Calculated properties

interstitial H<sub>2</sub> in a-InGaZnO with In:Ga:Zn = 1:1:2, mean over sites next to voids by HISS + transition-state theory with r2SCAN prefactors (remark: a learned potential made the glass; not checked against measurements) → log10 rate of the lowest-barrier H<sub>2</sub> diffusion hop, in s⁻¹, charge state 0, T = 100 °C -0.5, log10 rate of the lowest-barrier H<sub>2</sub> diffusion hop, in s⁻¹, charge state 0, T = 250 °C 3.2, log10 rate of the lowest-barrier H<sub>2</sub> diffusion hop, in s⁻¹, charge state 0, T = 400 °C 5.2
Au (Fm-3m), substitutional Cu atom by r2SCAN + defect scattering theory (remark: spin-orbit coupling would change it) → specific residual resistivity (dilute limit) 0.276 μΩ cm per at.%